Computed values

Calculations on ScPtGe (space group Pnma, #62) with the bands' velocities (r2SCAN, with PBEsol's spin-orbit correction) yield a bare plasma frequency from the r2SCAN functional, after any correction for spin-orbit effects of 3.64 eV. Calculations on FeCrWO6 (space group P42nm, #102) with r2SCAN+U yield a crystallographic density Dx of 6.77 g/cm³ and a decomposition energy (negative if stable) of 5 meV per atom. With DFT-r2SCAN, we obtain for Rb2Pt(CN)4 (rubidium tetracyanoplatinate) (space group Imma, #74) a bulk modulus of 19 GPa. Calculations on Co2Al2Si (space group P-3m1) with DFT-r2SCAN yield an electron mean free path–resistivity product λρ_0 of 9.9 10⁻¹⁶ Ω m², a resistivity × electron MFP, best axis of 8.6 10⁻¹⁶ Ω m², a ρλ along the worst axis of 14.2 10⁻¹⁶ Ω m² and a spin polarization P of the electric current (P < 0 for minority spin) of 0.00 %. Calculations on KI3 (potassium triiodide) (space group Pnma, #62) (element: K) with r2SCAN, harmonic yield a single-axis r.m.s. atomic displacement √⟨u²⟩ of K at T = 298 K (r2SCAN meta-GGA) of 0.271 Å. With DFT-HSE06, we obtain for Si2Se (space group Cmcm, #63) a calculated minimum direct energy gap of 0.51 eV. With anisotropic Eliashberg theory in r2SCAN, we obtain for Ga2S (gallium(I) sulfide) (space group P-3m1, #164) an anisotropic Migdal–Eliashberg critical temperature Tc (r²SCAN, SOC-corrected where applicable) of 6.9 K. With DD-r2SCANH with spin-orbit coupling, we obtain for YAlSe3 (space group Pm, #6) a DD-r2SCANH minimum direct gap minus fundamental gap of 0.03 eV. Calculations on GaGeO3 (space group Cc, #9) with DFT-HSE06 yield a calculated band-gap energy of 2.97 eV. With DFT-r2SCAN, we obtain for Ba3TiNb4O15 (space group Pc) an E_form of -3.17 eV atom⁻¹. Calculations on Sc2GeO5 (space group C2/c, #15) with DFT-r2SCAN yield a crystallographic density Dx of 4.04 g/cm³, a decomposition energy (negative if stable) of 44 meV per atom and a cohesive energy of the solid of 6.34 eV atom⁻¹. Calculations on Mg2CdZnS4 (space group I-42m, #121) with r2SCAN+rVV10 yield a lattice thermal conductivity along the a axis at 300 K from the Boltzmann transport equation with r2SCAN of 10.48 W/m-K, a lattice thermal conductivity along the b axis at 300 K (BTE, r2SCAN) of 10.48 W/m-K, a phonon thermal conductivity along the c axis at 300 K from r2SCAN Boltzmann transport calculations of 7.87 W/m-K, a phonon mean free path at 50% cumulative lattice thermal conductivity at 300 K (BTE, r2SCAN) of 130.3 nm, a lattice contribution to the thermal conductivity at 300 K (directional average, single isotope per element, r2SCAN + BTE) of 9.88 W/m-K and a proportion of heat-carrying phonon scattering due to four-phonon interactions in an r2SCAN BTE calculation at 300 K of 11.4 %. With DFT-HSE06, we obtain for Mg4CdS5 (space group R3m, #160) a V/N of 23.3 Å^3/atom. Calculations on Ba8Ti3Nb4O24 (space group P-3m1, #164) with r2SCANh yield a calculated minimum direct energy gap of 3.26 eV, a calculated SOC-corrected band gap of 3.25 eV, a crystallographic density Dx of 6.24 g/cm³ and a decomposition energy (negative if stable) of 9 meV per atom. With an optimally tuned hybrid (PBE-based), we obtain for Nd3AgGeSe7 (space group P63, #173) (remark: 4f levels left out) a calculated difference between the minimum direct gap and the fundamental gap with the optimally tuned hybrid functional of 0.02 eV, a short-range HFX fraction αSR (tuned) of 29.6 % and a spread Ω of the Wannier function used in the optimal tuning of 2.90 Å². Calculations on BiIrO4 (space group C2/c, #15) with DFT-r2SCAN yield a V/N of 12.3 Å^3/atom. Calculations on MgCdGe2P4 (space group I-4, #82) with DFT-HSE06 yield a κph(300 K) along a from HSE06 Boltzmann transport calculations of 14.91 W/m-K, a BTE-calculated LTC along the b axis at 300 K using HSE06 of 14.91 W/m-K, a c-axis lattice thermal conductivity at 300 K from the Boltzmann transport equation with HSE06 of 14.13 W/m-K, a cutoff MFP giving half of the total lattice thermal conductivity at 300 K by the BTE with the HSE06 hybrid functional of 323.8 nm, a mean lattice contribution to the thermal conductivity at 300 K with all elements monoisotopic (Boltzmann equation, HSE06) of 15.34 W/m-K and a Γ_4ph/Γ_total of heat-carrying modes (300 K, BTE, HSE06) of 8.0 %. Calculations on the (041) NaAuIn2 surface (space group Cmcm, #63) with r2SCAN+rVV10 yield a γ_surf of 0.76 J m-2. Calculations on the (111) MnCo2Al4 surface (space group P4/mmm, #123) with DFT-r2SCAN yield a γ_surf of 1.99 J m-2. Calculations on Ni2BeSi (space group Fm-3m) with DFT-r2SCAN yield a shear modulus of 81 GPa and a Young's modulus of 217 GPa. With HSEsol, we obtain for Ag3Se4Cl (space group C2) a calculated band-gap energy of 0.00 eV. Calculations on Sr4Nb5O15 (space group C2/m, #12) with r2SCAN, intrinsic part, bands filled at 300 K yield an unconventional spin Hall conductivity (r²SCAN, spin polarisation along the spin flow) of 35 ħ/e S/cm and a σSH (r2SCAN) of -57 ħ/e S/cm. Calculations on Ba2SnTe3 (space group C2/c, #15) with AMSET without the carriers' screening of phonons (r2SCAN's bands fitted to HSE06's, with spin-orbit coupling) yield a POP share of the total electron scattering rate at 600 K (pure crystal) of 94 %, an AMSET n-type PF_best/PF_worst at 600 K and the optimal doping for the best axis of 7.9, a maximum n-type power factor along the best axis at 600 K (AMSET) of 24.8 μW/(cm K²), an n-type electrical conductivity from AMSET at a carrier density of 10¹⁹ cm⁻³ and T = 600 K of 21 S/cm and a μn from AMSET at 600 K and 10¹⁹ electrons/cm³ of 13 cm2/V·s. With DFT-r2SCAN, we obtain for PrGeSi (space group I41md, #109) an avg. imaginary dielectric constant from band-to-band transitions (800–2500 nm) of 40.4, a ⟨σ_abs⟩/V over the 700–1350 nm band for a small sphere in H₂O of 4.0 μm² per μm³ and a ⟨σ_abs⟩/V over the 400–700 nm band for a small sphere in H₂O of 16.9 μm² per μm³. Calculations on SrBi2O6 (space group P-31m, #162) with DFT-HSE06 yield a calculated band-gap energy of 2.92 eV. In the lab, it shows an optical gap of 2.0 eV (diffuse reflectance). With r2SCAN+rVV10, we obtain for GeAsTe3 (space group P21/m, #11) a crystallographic density Dx of 6.15 g/cm³, a decomposition energy (negative if stable) of 52 meV per atom, a cohesive energy of the solid of 2.91 eV atom⁻¹ and a total density of states (TDOS) at EF of 0.35 per eV per atom. With DFT-r2SCAN, we obtain for CuNpTe2 (space group P21/c, #14) a calculated Kane energy parameter of the lowest vertical band-to-band transition of 2.19 eV. Calculations on BaV3O8 (space group P21/m, #11) with Boltzmann equation in r2SCAN+U (remark: without scattering by spins) yield a κ_lat anisotropy ratio (max/min) at 300 K from BTE calculations using r2SCAN with a Hubbard U correction of 2.28, a κ_lat along the lowest-conductivity axis (T = 300 K, BTE, r²SCAN+U) of 0.88 W/m-K, a r2SCAN+U BTE lattice thermal conductivity κ_lat at 300 K, averaged over x, y and z of 1.39 W/m-K and a r2SCAN+U direction-averaged lattice thermal conductivity κL for 50 nm grains at 300 K of 1.3 W/m-K. Calculations on Sn5Se7 (space group C2/m, #12) with DFT-r2SCAN yield an E_form of -0.41 eV atom⁻¹. With DFT-r2SCAN, we obtain for FeTi2O5 (iron dititanate) (space group Cmcm, #63) (remark: without scattering by spins) a lattice thermal conductivity along the a axis at 300 K from the Boltzmann transport equation with r2SCAN of 7.47 W/m-K, a lattice thermal conductivity along the b axis at 300 K (BTE, r2SCAN) of 6.94 W/m-K, a phonon thermal conductivity along the c axis at 300 K from r2SCAN Boltzmann transport calculations of 6.10 W/m-K, a lattice contribution to the thermal conductivity at 300 K (directional average, single isotope per element, r2SCAN + BTE) of 6.85 W/m-K and a largest eigenvalue of κ_lat (r2SCAN, phonon BTE, T = 300 K) of 7.47 W/m-K. Calculations on HoZnAsO (space group P4/nmm, #129) with DFT-HSE06 (remark: 4f levels left out) yield a calculated band-gap energy of 1.76 eV. With r2SCAN+rVV10, we obtain for Li2Ag (space group P6/mmm) a net magnetization of 0.00 μB/atom.